Compound; Symmetry; Theory; Energy above the convex hull [meV atom⁻¹]; Cohesive energy (E_coh) [eV per atom]; Density ρ [g/cc]
Ca2As2O7; P-1; DFT (r2SCAN); 0.0; 4.99; 3.97